Crystal, Symmetry, Functional, Formation energy [eV/atom]
FeCu3F7, Cmmm, PBEsol, -1.4